DFT results

crystal & space group & system & method & remark & result \\
\hline
AuAg6 & R-3 & (11-20) surface, 11.4 Å film & GGA-PBEsol & - & D(E) averaged from about 0.2 eV below to about 0.2 eV above EF 0.284 states/eV per atom \\
MoTi & Pm-3m & (110) surface, 4.4 Å film & WC & - & D(E) averaged from about 0.2 eV below to about 0.2 eV above EF 1.555 states/eV per atom \\
L10 PdPt(101) & - & film thickness 9.1 Å & GGA-PBE & - & D(E) averaged from about 0.2 eV below to about 0.2 eV above EF 2.030 states/eV per atom \\
Au & - & (110)-oriented film, thickness ~9 Å, Ni replacing the outermost Au atoms & GGA-PBEsol & - & D(E) averaged from about 0.2 eV below to about 0.2 eV above EF 1.234 states/eV per atom; degree of spin polarisation around EF -67.92 %; maximum spin magnetic moment on a single atom 0.579 μB \\
Mn2RuGe & Ama2 & - & GGA-PBEsol & doubtful & D(E) averaged from about 0.2 eV below to about 0.2 eV above EF 0.526 states/eV per atom; degree of spin polarisation around EF 81.31 %; maximum spin magnetic moment on a single atom 2.792 μB \\
α-MoGe₂(100) & - & film thickness 12.6 Å & DFT-LDA & - & D(E) averaged from about 0.2 eV below to about 0.2 eV above EF 0.483 states/eV per atom \\
ZrTiTe₄ & #10 & 2D form, 1L nanosheet & DFT-LDA & doubtful & D(E) averaged from about 0.2 eV below to about 0.2 eV above EF 0.368 states/eV per atom \\
NbSi₂ & - & (0001)-oriented film, thickness ~9 Å, V replacing the outermost Nb atoms & GGA-PBE & - & D(E) averaged from about 0.2 eV below to about 0.2 eV above EF 0.737 states/eV per atom \\
Hf2TiSe3Te3 & Cm & sheet, 2 layers & r²SCAN & - & D(E) averaged from about 0.2 eV below to about 0.2 eV above EF 0.196 states/eV per atom \\
WAs(110) & #109 & film thickness 3.5 Å & GGA-PBEsol & - & D(E) averaged from about 0.2 eV below to about 0.2 eV above EF 1.094 states/eV per atom \\
Mn₃Zn₂Al & #123 & - & AM05 & - & D(E) averaged from about 0.2 eV below to about 0.2 eV above EF 0.751 states/eV per atom; degree of spin polarisation around EF -49.96 %; maximum spin magnetic moment on a single atom 3.076 μB \\
InLiO & P4/mmm & - & DFT-LDA & - & D(E) averaged from about 0.2 eV below to about 0.2 eV above EF 0.145 states/eV per atom \\